Computed values

wurtzite GaN [P63mc], Li on Ga's site next to interstitial H, net spin 2 μB at charge +1 and 1 μB at charge 0
functional: HSE06
remark: such values missed their lab check
effective phonon energy at charge +1, +1/0 configuration coordinate: 32 meV
lattice relaxation energy in charge state 0, starting from the relaxed structure of charge state +1: 0.63 eV
Huang-Rhys parameter for charge state 0, from the relaxed geometry of charge state +1: 15
effective phonon energy at charge 0, +1/0 configuration coordinate: 36 meV

quartz (SiO2) [P3221], Fe(Si), overall spin moment 3 μB when the defect charge is +1, 4 μB when it is 0
functional: r²SCAN
remark: such values missed their lab check
effective phonon energy at charge +1, +1/0 configuration coordinate: 33 meV
lattice relaxation energy in charge state 0, starting from the relaxed structure of charge state +1: 1.06 eV
Huang-Rhys parameter for charge state 0, from the relaxed geometry of charge state +1: 22
effective phonon energy at charge 0, +1/0 configuration coordinate: 37 meV
PL band width W(0 K) for electron capture by the +1 state: 0.63 eV